Q: What does r2SCAN meta-GGA give for cubic Ir4Ga3Al (space group Im-3m, No. 229)?
A: The E_form is -0.57 eV per atom.

Q: What does r2SCAN meta-GGA give for orthorhombic LaCo4Zn (space group Cmmm, No. 65)?
A: The E_form is -0.08 eV per atom.